| compound | space group | case | functional | remark | result |
|---|---|---|---|---|---|
| orthorhombic silver indium sulfide | - | (110)-oriented surface | DFT (r2SCAN) | may be polar | surface energy 0.5 J/m² |
| Fe3Te | Pmmn, #59 | - | DFT (r2SCAN) | - | bulk modulus 40 GPa |
| ErWB4 | Pbam, #55 | - | DFT (r2SCAN) | without scattering by electrons; metallic, and in good metals electrons carry most of the heat; the lattice part leaves out scattering by electrons, so may be too high | lattice thermal conductivity along a at 300 K by the Boltzmann equation in r2SCAN 37.05 W/(m K); lattice thermal conductivity along b at 300 K by the Boltzmann equation in r2SCAN 27.82 W/(m K); lattice thermal conductivity along c at 300 K by the Boltzmann equation in r2SCAN 45.14 W/(m K); mean lattice thermal conductivity with one isotope of each element at 300 K by the Boltzmann equation in r2SCAN 39.51 W/(m K); lattice thermal conductivity in its best direction at 300 K by the Boltzmann equation in r2SCAN 45.14 W/(m K) |
| Sc3Hf4Ir4Pt3Sb7 | Imm2, #44 | - | DFT (r2SCAN) | - | bulk modulus 147 GPa |
| Nb4NiP | P4/mcc, #124 | - | r2SCAN+rVV10 | - | density 8.24 g/cm³; energy above competing phases 100 meV/atom; cohesive energy 6.43 eV/atom; states at Fermi level 0.72 per eV per atom |
| CuZn2AlSe4 | I-42m | - | DFT (r2SCAN) | - | calculated least direct gap 1.47 eV |
| GdAgTi2O6 | Pmn21, #31 | - | DFT (r2SCAN) | - | formation energy -3.0 eV per atom |
| Hf2Ta2O9 | P2/m | temperature: 300, grain: 20 | hybrid DFT (HSE06) | - | lattice thermal conductivity in its best direction at 300 K by the Boltzmann equation in HSE06 15.47 W/(m K); mean lattice thermal conductivity with one isotope of each element at 300 K by the Boltzmann equation in HSE06 11.23 W/(m K); share of the heat-carrying phonons' scattering that is by four-phonon collisions at 300 K by the Boltzmann equation in HSE06 8.0 %; free path beyond which half of the heat is carried at 300 K by the Boltzmann equation in HSE06 21.7 nm; lattice thermal conductivity along a at 300 K by the Boltzmann equation in HSE06 15.47 W/(m K); lattice thermal conductivity along b at 300 K by the Boltzmann equation in HSE06 12.79 W/(m K) |
| CaY3O2N2 | R-3m, #166 | - | DFT (r2SCAN) | - | width of the clear window above the lowest plasmon 1.35 eV; width of the hyperbolic range of photon energy 0.53 eV; chroma C* 58; lightness L* 59; redness a* 22; yellowness b* 54 |
| Mn2Ru6N | P-3m1 | - | DFT (r2SCAN) | - | magnetic moment 0.0 μB per atom |
| In8Hf2O15 | C2/c, #15 | (10-1)-oriented surface | DFT (r2SCAN) | - | surface energy 0.6 J/m² |
| TiV2O4 | Pnma, #62 | - | r2SCAN+U | - | bulk modulus 119 GPa |